Calculated properties

aluminum trichloride [R-3], on the lattice of CoCl3 by rev-vdW-DF2 → average nearest-neighbor distance 2.303 Å, ⟨dNN⟩ (Al site, 6-fold coordination) 2.304 Å
DyRu2BP [Cmcm], -1.5% biaxial strain in the (001) plane by DFT (PBEsol) → unit cell dimension a 3.759 Å, lattice parameter b 10.80 Å, c 7.093 Å, density 9.373 g/cc, average nearest-neighbor distance 2.149 Å, smallest first-neighbour distance of ruthenium 1.904 Å
CoH6NaRb2 [P-3m1], +2.4% shear strain between [0001] and [1-100] by r2SCAN meta-GGA → computed VBM–CBM gap 2.41 eV
carbon diselenide [Pna2_1] by DFT-LDA → mean atomic volume 25.6 Å³/atom
C4H12Br4CuN2 [C2/c], at 12 GPa by HSE06+D3 → maximum local spin moment 0.512 Bohr magnetons
Se6TiVZr [Cm] by SevenNet-0 (machine-learned potential) (remark: doubtful: it includes the strain energy of another functional's geometry) → formation energy from the elements -1.03 eV/atom
Al7As6P [R3m] by DFT (PBEsol) → average electron effective mass 0.32 m_e
thortveitite-type indium digermanate by DFT (PBEsol) → hole effective mass mh* harmonically averaged over directions 1.216 m_e
NbNi4 [R-3m] by r2SCAN meta-GGA → density 8.928 g/cc, average nearest-neighbor distance 2.485 Å, unit cell dimension a 2.602 Å, c 31.19 Å, ⟨dNN⟩ (Ni site, 12-fold coordination) 2.564 Å
AsBa2Cs2P [P4mm] by AM05 → average electron effective mass 0.29 m_e
Ag3CuHg2S8Si2 [P1], at 0.5 GPa by HSE06 hybrid DFT → computed direct band gap 1.704 eV
CCuNO [Pm] by rev-vdW-DF2 → mean atomic volume 11.3 Å³/atom